Computed values

substitutional In on an Al site near the amorphous Al2O3/amorphous InGaZnO4 interface, interface 2, depth 0.4 Å into a-Al2O3, 4 oxygen neighbors by TASK (remark: one site in one model; shallow levels aren't counted) → stable charge across the gap of amorphous InGaZnO4 0.00 e